Simulation summary

crystal	symmetry	case	functional	remark	result
Y2ScAu2	P4/mbm	(100) surface, 11.9 Å film	BLYP	-	DOS near EF (about ±0.2 eV) 1.125 states/eV per atom
Tl₂WCl₄Br₂	C2/m, monoclinic	V_{Br}× center, 36 atoms/cell	r2SCAN+SOC	-	DOS near EF (about ±0.4 eV) 0.709 states/eV per atom
ZrCo₂P₂	P3̄m1, trigonal	-	DFT-PBEsol	-	second-order elastic constant C33 297.4 GPa; second-order elastic constant C44 104.6 GPa; Poisson's ratio (Voigt–Reuss–Hill average) 0.304; polycrystalline longitudinal sound velocity 6.835 km/s; vt (polycrystal) 3.625 km/s; Debye temperature from elastic wave velocities 504.4 K
Sr₂Zn₅Sn₃	Cmm2, orthorhombic	Ca_{Sr} center (next to 4 Sn and 12 Zn), on 1 of 6 sublattice sites	DFT-PBEsol	-	DOS near EF (about ±0.4 eV) 0.271 states/eV per atom
Cs₂MgCrH₆	P3̄m1, trigonal	-	DFT-HSE06	-	bulk elastic modulus 20 GPa
h-W₂N₃	-	2D sheet, layer count 1	r2SCAN+D3(BJ)	-	mean nearest-neighbor separation 2.046 Å; out-of-plane distance between the outermost atoms 5.136 Å; a-axis lattice constant 2.889 Å
Ta6Ru7	R-3m	neutral Ta vacancy (16-fold site), 52-atom cell, Ta-rich	DFT-PBEsol	-	energy of formation 2.94 eV
MoPd₇	I4/mmm, tetragonal	(100) slab, d_slab = 5.8 Å	SevenNet-l3i5 (machine-learned potential)	-	surface energy per unit area 1.33 J/m²
CaAl2O4	P21/m	H substituting for O (site 3 of 4), 6.25% H	vdW-DF-cx	-	net magnetic moment of the simulation cell (spin only) 1 μB; maximum atom-resolved spin moment 0.226 μB
Hg₃ZnS₄	-	(010) surface slab, ~8 Å thick, indexed on the ordered crystal's axes, outermost S replaced by Te	DFT-r2SCAN	-	electron affinity 3.98 eV
HfPt₄Se₉Te	P3m1, trigonal	V_{Se}× center (site 1 of 9), pure-element reservoirs, 45-atom supercell	HSE06+D3(BJ)	doubtful: it includes the strain energy of another functional's geometry	energy of formation 2.55 eV
La₂AsSb	P6₃/mmc, hexagonal	V_{Sb}× center, pure-element reservoirs, 32-atom supercell	DFT-PBEsol	-	energy of formation 2.59 eV
Y₃Ru₃Ga₈	C2/m, monoclinic	V_{Y}× center (12-fold site), 28 atoms/cell	DFT-PBEsol	-	DOS near EF (about ±0.4 eV) 0.605 states/eV per atom
SrLa₄Pt₄	I4/m, tetragonal	(100) slab, d_slab = 14.3 Å	DFT-r2SCAN	-	electron work function 2.93 eV
rhombohedral perovskite LaGaO₃	-	Hg_{Ga} center, on 1 of 6 sublattice sites	DFT-r2SCAN	-	a-axis lattice constant 5.613 Å; cell parameter along the c axis 13.59 Å; average of the 6 shortest interatomic distances from the doping site 2.198 Å; change in cell volume per atom 4.808 %
NbCo	P63/mmc	-	r2SCAN+SOC	-	DOS near EF (about ±0.4 eV) 1.127 states/eV per atom